Calculated properties

CuPt-ordered In0.5Ga0.5As in R3m by DFT-r2SCAN => lowest optical phonon at the zone centre (negative if imaginary) 52.38 cm⁻¹
WNi3GeSi3 in Pm by MACE-MPA-0 (machine-learned potential) (remark: doubtful: it relaxed to a cell whose proportions differ from the given one's by over 8%) => lowest optical phonon at the zone centre (negative if imaginary) 98.59 cm⁻¹
Ca2AuN in Fm-3m by DFT-PBE => lowest optical phonon at the zone centre (negative if imaginary) -157.4 cm⁻¹
AuScZn2 in Fm-3m, on the lattice of AuAgZn2 by DFT-PBEsol => lowest optical phonon at the zone centre (negative if imaginary) 129.2 cm⁻¹
AgLiCaS2 in I-4m2 by PET-OMat-S (machine-learned potential) => lowest optical phonon at the zone centre (negative if imaginary) -87.20 cm⁻¹
Co2AlNi in Pmmm by EAM (force field) => lowest optical phonon at the zone centre (negative if imaginary) 109.7 cm⁻¹
Ru2CoNiSi8 in P2/m by PET-OMat-S (machine-learned potential) => lowest optical phonon at the zone centre (negative if imaginary) -115.5 cm⁻¹
GaTe (gallium(II) telluride), atomically thin sheet, -0.75% biaxial strain in its plane by DFT-r2SCAN => lowest optical phonon at the zone centre (negative if imaginary) 46.70 cm⁻¹
GeC in P3m1, -4.5% biaxial strain in the (0001) plane, other dimensions held by DFT-PBEsol => lowest optical phonon at the zone centre (negative if imaginary) 101.2 cm⁻¹
YAlN2 in P3m1 by DFT-PBE => lowest optical phonon at the zone centre (negative if imaginary) 169.3 cm⁻¹, mean electronic relative permittivity 6.177, long-wavelength refractive index (mean over directions) 2.485, birefringence (extraordinary less ordinary index) -0.138
Sn3ZnO4 in Pmm2 by MACE-MPA-0+D3(BJ) (machine-learned potential) => lowest optical phonon at the zone centre (negative if imaginary) 61.94 cm⁻¹
ordered Mg0.5Zn0.5O in R-3m, +1.5% biaxial strain in the (0001) plane, other dimensions held by rigid-ion Morse (force field) => lowest optical phonon at the zone centre (negative if imaginary) 177.7 cm⁻¹
Sr2PbZrO6 in Fm-3m, at 2.5 GPa by SevenNet-0 (machine-learned potential) => lowest optical phonon at the zone centre (negative if imaginary) -187.4 cm⁻¹
YLuCl6, atomically thin sheet, +0.75% biaxial strain in its plane by DFT-PBEsol => lowest optical phonon at the zone centre (negative if imaginary) 53.18 cm⁻¹
Pd5CaSe in P4/mmm by r2SCAN+rVV10 => lowest optical phonon at the zone centre (negative if imaginary) 86.52 cm⁻¹
SnZn3O4 in Cm by MACE-MPA-0 (machine-learned potential) => lowest optical phonon at the zone centre (negative if imaginary) 44.30 cm⁻¹
AlInO3 in P63/mmc by DFT-PBE => lowest optical phonon at the zone centre (negative if imaginary) 90.45 cm⁻¹
W3MoO12 in P4/mmm by PET-MAD-S 1.6 (machine-learned potential) => lowest optical phonon at the zone centre (negative if imaginary) -335.1 cm⁻¹
MnCdZn2O4 in P3m1 by PET-OMat-S (machine-learned potential) => lowest optical phonon at the zone centre (negative if imaginary) 49.95 cm⁻¹
SrCaAl2O6 in P4/mmm by CHGNet 0.3.0 (machine-learned potential) => lowest optical phonon at the zone centre (negative if imaginary) 107.3 cm⁻¹
Al3BSb2As2 in Pmm2 by DFT (LDA) => lowest optical phonon at the zone centre (negative if imaginary) 44.00 cm⁻¹
Al2S3 (aluminium sulphide) in R-3c, +3% biaxial strain in the (0001) plane by PET-MAD-S 1.6 (machine-learned potential) => lowest optical phonon at the zone centre (negative if imaginary) 161.8 cm⁻¹
ordered Si0.5Ge0.25Sn0.25 in P-4m2 by DFT-r2SCAN => lowest optical phonon at the zone centre (negative if imaginary) 86.13 cm⁻¹
CoPtFe2 in P2/m by MACE-MPA-0 (machine-learned potential) => lowest optical phonon at the zone centre (negative if imaginary) 55.87 cm⁻¹